Simulation summary

When Dy-doped polar orthorhombic Hf₀.₅Zr₀.₅O₂ (Pca2₁) with Dy on 18.8% of cation sites and charge-compensating vacancies on 4.69% of O sites (zero stress, one Hf₁₃Zr₁₃Dy₆O₆₁ special quasirandom structure (SQS)) is calculated with r2SCAN+rVV10 (remark: the polar phase is strongly distorted; a more distorted form of the stress-free polar phase is lower), the unit-cell volume per cation site is 34.54 Å³ and the mean polar shift of the anions from ideal fluorite positions is 0.185 Å.